Calculated properties

* ordered Zn₀.₂₅Hg₀.₇₅S (space group #8): PBE atomic volume 25 Å³ per atom
* CeYIr₆B₄ (space group #191): PBEsol electronic density of states near the Fermi level (within about 0.4 eV) 0.652 states/eV per atom, spin polarisation in the vicinity of the Fermi level 7.85 %, largest on-site spin moment 0.109 μ_B
* GaAlN2 (space group P3m1): SCAN calculated Eg 3.3 eV
* MoSeTe (space group P-6m2), +3.6% biaxial strain in the (0001) plane: rev-vdW-DF2 ΔE vs. the undeformed cell 30.40 meV atom⁻¹, avg. in-plane stress (+ = tension) 5.705 GPa